Computed values

| formula | space group | method | average distance between each Sn atom and its closest neighbour [Å] | average distance between each Pb atom and its closest neighbour [Å] |
|---|---|---|---|---|
| SnPbSi3CGe4 | Cm | DFT (PBE) | 2.606 | 2.405 |